Simulation summary

We ran PBEsol on perovskite RbPdF3 and found that its ratio (cost of electron transfer between two ions)/(orbital broadening by hopping) is 2.14.